{"compound": "Y₂Hf₂Zr₃Ti", "space_group": "Fmm2", "method": "DFT-PBE", "Ti–neighbour distance averaged over the 12 closest atoms [angstrom]": 3.236}
{"compound": "Zr₃Ti", "space_group": "Imm2", "method": "DFT-PBE", "Ti–neighbour distance averaged over the 12 closest atoms [angstrom]": 3.134}